DFT results

r²SCAN+rVV10 gives a film of calcium fluoride (110) on LuNiSb(110) a work of interfacial separation of 0.819 J/m², a minimum atom–atom distance between film and substrate of 2.16 Å and a potential step due to the interface dipole of -2.69 eV.
G0W0@r²SCAN (with r²SCAN's spin-orbit coupling added) gives TlIn$_{2}$GaSe$_{4}$ (space group #23) a calculated E$_{g}$^dir (G0W0+SOC) of 1.01 eV and a calculated E$_{g}$,dir − E$_{g}$ (G0W0+SOC) of 0.00 eV.
r²SCAN+rVV10 gives a film of NdCd(100) on hexagonal silicon nitride (10$\bar{1}$0) a minimum atom–atom distance between film and substrate of 2.40 Å and a potential step due to the interface dipole of -2.05 eV.
r²SCAN+rVV10 with HSE06 band edges gives the boron phosphide (110)/cubic lanthanum oxide (110) heterojunction a valence band lineup (film measured from the substrate) of 0.964 eV and a conduction band lineup (film measured from the substrate) of -2.00 eV.
r²SCAN+rVV10 predicts that sodium(110) deposited on strontium fluoride (111) (remark: this method failed a lab check: a work of adhesion's change between two substrates) has a work of separation (WoS) of 0.270 J/m², a min(W$_{sep}$, 2γ_metal) of 0.271 J/m² and a θ$_{c}$ of 88.2 deg.
r²SCAN+rVV10 predicts that a film of chromium nitride (100) on cobalt chromite (100) has a minimum atom–atom distance between film and substrate of 1.90 Å and a potential step due to the interface dipole of -1.25 eV.
r²SCAN+rVV10 predicts that a film of YMg(100) on iridium(100), coincidence cell 3 has a work of interfacial separation of 5.06 J/m², a minimum atom–atom distance between film and substrate of 2.87 Å and a ΔΦ (film relative to the substrate) of -2.68 eV.
r²SCAN+rVV10 predicts that a film of zirconium nitride (100) on AlGaN$_{2}$(010) [wurtzite (10-10)] has a minimum atom–atom distance between film and substrate of 2.23 Å and a potential step due to the interface dipole of -2.11 eV.
r²SCAN+rVV10 with HSE06 band edges predicts that the terbium phosphate (100)/nickel chloride (0001) heterojunction (remark: 4f levels left out) has a valence band lineup (film measured from the substrate) of -0.489 eV and a conduction band lineup (film measured from the substrate) of 3.19 eV.
r²SCAN predicts that ZrAuGa (space group #187) has a volumetric mass density of 10.70 g/cm³, an energy above the convex hull of competing phases of -38 meV atom⁻¹, a cohesive energy of the solid of 4.66 eV per atom and an electronic DOS g(E$_{F}$) of 0.30 per eV per atom.
r²SCAN+rVV10 gives Fm-3m NbN(100) on F-43m ZnTe(100) a minimum atom–atom distance between film and substrate of 2.02 Å and a potential step due to the interface dipole of -0.747 eV.
r²SCAN+rVV10 with HSE06 band edges gives the 2D heterostructure cadmium chloride/In2Se3-oct (remark: this method failed a lab check: barrier for holes) a valence band lineup (bottom layer measured from the top layer) of 2.04 eV.